Simulation summary

r²SCAN predicts that a neutral Ti vacancy (14-fold site) in Ti6IrGe2 [P-62m] (27-atom cell) has a displacement d<sub>max</sub> of the most displaced host atom of 0.233 Å. HSE predicts that a neutral Zn interstitial in Zn4S3Te [R3m] (48-atom cell) has a displacement d<sub>max</sub> of the most displaced host atom of 0.291 Å.